Calculated properties

r2SCAN gives rhombohedral Al$_{7}$Ni$_{12}$ (R$\bar{3}$, #148) a formation energy of -0.5 eV atom⁻¹.
r2SCAN gives tetragonal B$_{4}$Ru$_{4}$Th (I4$_{1}$/acd, #142) a formation energy of -0.6 eV atom⁻¹.
HSE06 predicts that rhombohedral CuNOTi (R3m, #160) has a calculated E$_{gap}$ of 2.3 eV.
Meep, on r2SCAN predicts that orthorhombic FeIr$_{5}$ (Cmmm, #65) has a wire-grid polarizer extinction ratio at 193 nm of 11.2 dB and an optical transmission through the wire-grid polarizer (WGP) at 193 nm of 27 %.
r2SCANh gives triclinic As$_{12}$CdMg$_{3}$S$_{2}$Si$_{6}$Zn$_{4}$ (P1, #1) a formation energy of -0.5 eV atom⁻¹.
HSE06 predicts that triclinic Al$_{6}$Mg$_{5}$O$_{14}$ (P$\bar{1}$, #2) has a calculated E$_{gap}$ of 6.7 eV.
r2SCAN predicts that hexagonal B$_{3}$BeZr$_{2}$ (P6/mmm, #191) has an electron-phonon resistivity at 300 K of 11 μΩ cm.
HSE06, on the structure from r2SCAN, of the electrons alone, at long wavelengths gives orthorhombic O$_{10}$Sn$_{3}$Ti$_{2}$ (Pca2$_{1}$, #29) a HSE06-calculated refractive-index anisotropy Δn of 0.010 and a HSE06 refractive index of 2.126.
r2SCAN gives the (110) surface plane of tetragonal CdCrTe$_{2}$ (I$\bar{4}$2d, #122) an electron work function of 4.9 eV.
r2SCAN gives ScInGa2S6 (P31) a formation energy of -1.1 eV atom⁻¹.
DD-r2SCANH gives rhombohedral Al$_{18}$Fe$_{8}$Si$_{5}$ (R$\bar{3}$, #148) a DD-r2SCANH minimum direct gap minus fundamental gap of 0.24 eV.
r2SCAN predicts that the (110) surface plane of tetragonal Nb$_{4}$Si$_{3}$W (I4/mcm, #140) has a γ$_{surf}$ of 2.6 J/m².
r2SCAN+rVV10 gives hexagonal KNbSe$_{2}$ (P6$_{3}$/mmc, #194) a magnetization M of 0.0 μ_B/atom.
r2SCAN predicts that rhombohedral CdCu$_{20}$Mg$_{4}$Zn$_{15}$ (R$\bar{3}$m, #166) has an intermediate principal plasma energy normalized to the largest of 1, a solar absorptivity of a planar surface of 18 %, a daylight transmittance at a film thickness of 10 nm of 59 %, a negative of the ratio of the real to the imaginary part of the permittivity at 633 nm of 8.34, a reflectance at 633 nm of 94 % and a reflectivity difference ΔR between polarisations at λ = 633 nm of 0 points.
HSE06 gives PbSn2O6 (Pbcn) an n-MOSFET drain-induced barrier lowering of 27 mV/V, an electron mobility along the channel of 366 cm²/(V s), a Fröhlich scattering rate of electrons in the channel of 25.9 per ps and an n-FET subthreshold swing of 65 mV per decade.
HSE06 predicts that Gd5Sc3O12 (I212121) has a calculated E$_{gap}$ of 5.0 eV.